First-principles data

Si on Ga's site with added H near the interface of Si3N4 on the polar faces of Al0.25Ga0.75N, 3.2 Å from interface 1 on the Al0.25Ga0.75N side, metal-face Al0.25Ga0.75N(0001) in contact with Si3N4; DFT-HSE06 (remark: one site in one model; the passivant doesn't stay bonded at the defect; not checked against measurements); Eb (>0 bound) vs. interstitial H at 5.8 Å in Al0.25Ga0.75N, EF = E_VBM(Al0.25Ga0.75N) -0.58 eV; binding energy of H (positive for bound) referenced to the H interstitial 5.8 Å deep in Al0.25Ga0.75N, EF at midgap of Al0.25Ga0.75N -0.58 eV
amorphous In-Zn oxide (In:Zn = 1:2), Zn atom (with a share of the trapped electrons; neighbours O at 1.94, 1.97 and 2.12 Å; nearest metal In at 2.64 Å; 4.17 Å from the defect) at interstitial H (charge -1; as a hydroxyl; nearest metals Zn at 2.2 Å, Zn at 2.4 Å, Zn at 2.5 Å, In at 2.7 Å and In at 2.7 Å); DFT-r2SCAN (remark: a learned potential made the glass; metals trap two of the electrons, and in HSE06 such forms are almost never as stable as charge +1; includes a lasting rearrangement of the glass); increase in s-electron count within the atomic sphere relative to the same atom without the defect 0.06